Hf<sub>4</sub>InGaN<sub>2</sub> in #187 by r²SCAN => a-axis lattice constant 3.214 angstrom, lattice parameter c 14.28 angstrom, ρ<sub>calc</sub> 12.05 g/cm^3, average nearest-neighbour interatomic distance 2.421 angstrom